Calculated properties

Formula	Case	Functional	Remark	Trap energy ET − EV for the +1/0 transition, with respect to the a-ZrO2 valence band [eV]
V_O defect in the interface region of a-ZrO2 on a-Al2O3	0.3 Å into the amorphous Al2O3 from interface 2, at a site bonded to 1 Al + 2 Zr	r2SCAN	one site in one model; a metastable level in HSE06; the same calculation in HSE06 missed its lab check	2.83